| Formula | Case | Theory | Remark | avg. O bond length (O CN = 3, higher-E_vac side) [angstrom] | Average Bader charge of 3-fold cation-coordinated oxygen at the higher-vacuum-level surface [e] | avg. O bond length (O CN = 4, higher-E_vac side) [angstrom] | Average Bader charge of 4-fold cation-coordinated oxygen at the higher-vacuum-level surface [e] | Average cation–OH bond length for OH coordinated to 1 cation on the higher-vacuum-level face [angstrom] | avg. Bader charge of 1-fold cation-coordinated OH on the slab face with higher E_vac [e] |
|---|---|---|---|---|---|---|---|---|---|
| a free-standing (001) film of 6 cation layers cut from antipolar orthorhombic (Pbca) HfO2 | indexed on a 10.0 × 5.2 × 5.0 Å cell, with 2 H2O taken up on each face per 52 Å² cell | r2SCAN+rVV10 | not checked against measurements; sensitive to the arrangement of H | 2.08 | -1.28 | 2.20 | -1.35 | 1.96 | -0.65 |